DFT results

crystal  symmetry  functional  electron band mass [m_e]
SrInAlS4  P4/nbm  DFT (PBEsol)  0.32